Calculated properties

HSE06 hybrid DFT gives the Ge_{Al}× defect in monoclinic Hf4AlGe7 [C2] (48-atom host supercell) a density of electronic states g(E) within roughly 0.4 eV on either side of the Fermi level of 0.176 states/eV per atom. HSE06 hybrid DFT predicts that monoclinic PdGeS2Se [C2/m] has a calculated electronic band gap of 2.05 eV. r2SCAN meta-GGA predicts that the (010) surface of orthorhombic Mg2Y3Au3Zn [Amm2] (slab thickness = 19.5 Å) has a mean nearest-neighbour distance of 2.830 angstrom, a film thickness t from the outermost nuclear positions of 17.93 angstrom and a shortest interatomic distance of 2.728 angstrom. r2SCAN meta-GGA gives the Zr_{Zn} defect in ZnO (substitution level 1/18) a refractive index at a wavelength of 589 nm of 1.231, an extinction coefficient at 589 nm of 0.110, a refractive index at a wavelength of 193 nm of 2.056 and an extinction coefficient at 193 nm of 0.656. SevenNet-0 (machine-learned potential) predicts that the V_{Ba}× defect (13-fold site) in orthorhombic Ba3SnO [Imma] (30-atom supercell, referenced to the pure elements) has a formation energy E_f of 1.07 eV. GGA-PBEsol gives the (11-20) surface of rhombohedral Pb3SnO6 [R-3] (slab thickness = 5.9 Å) a surface formation energy of 0.55 J/m^2. PET-MAD-S 1.6 (machine-learned potential) gives hexagonal Ba2AuCuAs2 [P-6m2] a G_VRH of 30.46 GPa, a Hill-averaged Young's modulus of 76.98 GPa, an elastic constant C11 of 107.2 GPa, an elastic constant C12 of 36.98 GPa, an elastic constant C13 of 33.73 GPa and an elastic constant C33 of 74.02 GPa. HSE06 hybrid DFT gives a (11-20)-oriented slab of Y2C (approximately 7 Å thick, with La on the outermost Y sites) a calculated electronic band gap of 0.00 eV. DD-PBE0 gives Sb substituting for P (site 6 of 7) in In5Al3P7As [R3m] (1 in 28) a calculated largest gap near EF of 1.141 eV and a calculated energy of the lowest unoccupied state relative to the highest occupied state of 1.141 eV. r2SCAN meta-GGA gives CoPtNi2 [P4mm] a density of electronic states g(E) within roughly 0.2 eV on either side of the Fermi level of 1.082 states/eV per atom, an avg. Fermi velocity vF of 3.271 10⁵ m/s, a degree of spin polarisation around EF of -70.34 % and a largest local magnetic moment (spin contribution) of 1.985 Bohr magnetons. SG4 gives trigonal La3Co2In4 [P3] a density of electronic states g(E) within roughly 0.4 eV on either side of the Fermi level of 0.828 states/eV per atom. GGA-PBEsol predicts that the Ru_{Co} defect in rhombohedral BaLa2Co [R3m] (substitution level 1/7) has a substitution energy of -0.32 eV.